We ran PBE on GaAlN2 in R3m, no. 160 (under biaxial strain of +2% in the (0001) plane) and found that its hole effective mass mh* harmonically averaged over directions is 0.459 mₑ, its energy relative to the unstrained structure is 11.69 meV atom⁻¹ and its average in-plane normal stress (+ tensile, − compressive) is 8.226 GPa.
When Ga2AlN3 in P63mc is calculated with PBEsol, the hole effective mass mh* harmonically averaged over directions is 0.587 mₑ.
When Pb3Se2Te in Immm, no. 71 (uniaxial strain ε = -2.4% along [010]) is calculated with PBE, the hole effective mass mh* harmonically averaged over directions is 0.117 mₑ, the energy relative to the unstrained structure is 6.891 meV atom⁻¹ and the uniaxial tensile stress (negative in compression) is -3.011 GPa.
When W2MoO9 in Cmmm, no. 65 (under biaxial strain of -2.25% in the (001) plane) is calculated with PBEsol (remark: doubtful: the gap is so narrow that the bands may be inverted), the hole effective mass mh* harmonically averaged over directions is 1.840 mₑ.
We ran PBE on double perovskite MgLa2TiO6 (pressure: 6 GPa) and found that its hole effective mass mh* harmonically averaged over directions is 1.156 mₑ.
We ran PBEsol on Pb2ZrTiO6 in Pmm2, no. 25 (under biaxial strain of -0.5% in the (001) plane) (remark: doubtful) and found that its hole effective mass mh* harmonically averaged over directions is 0.509 mₑ.
We ran PBEsol on TlGaTi2S6 in Pmm2, no. 25 (under biaxial strain of -0.8% in the (001) plane) (remark: doubtful: the gap is so narrow that the bands may be inverted) and found that its hole effective mass mh* harmonically averaged over directions is 0.664 mₑ.
When an ultrathin sheet of Mo3S5Te is calculated with PBEsol, the hole effective mass mh* harmonically averaged over directions is 0.672 mₑ.
When Y2Sc5AlN8 in C222, no. 21 is calculated with SCAN, the hole effective mass mh* harmonically averaged over directions is 0.355 mₑ.
When K2PtC2 in P-3m1 (-1% biaxial strain in the (0001) plane) is calculated with GLLB-SC (remark: doubtful: the differences between the cells may be largely numerical noise or rounding), the hole effective mass mh* harmonically averaged over directions is 0.580 mₑ.
When Ga8Te3Se3S2 in Pm (+2.25% shear strain between [100] and [010]) is calculated with PBE+D3, the hole effective mass mh* harmonically averaged over directions is 0.223 mₑ.
We ran r²SCAN on ScAl2B2N5 in R3m, no. 160 and found that its hole effective mass mh* harmonically averaged over directions is 0.742 mₑ.
When ZnAl6SnN8 in Pm, no. 6 (under uniaxial strain of -4.5% in the [010] direction, other dimensions fixed) is calculated with PBE, the hole effective mass mh* harmonically averaged over directions is 0.707 mₑ and the uniaxial tensile stress (negative in compression) is -16.18 GPa.
When barium monoferrite (BaFe2S4) is calculated with r²SCAN, the hole effective mass mh* harmonically averaged over directions is 1.811 mₑ and the highest spin magnetic moment among all atomic sites is 3.245 Bohr magnetons.
When α-Si3N4 in P31c (+1% biaxial strain in the (0001) plane, other dimensions held) is calculated with PBE (remark: doubtful), the hole effective mass mh* harmonically averaged over directions is 1.396 mₑ.
We ran PBE on BaSrHf2O6 in P4/mmm (on the lattice of BaSrTi2O6) (remark: doubtful) and found that its hole effective mass mh* harmonically averaged over directions is 1.100 mₑ.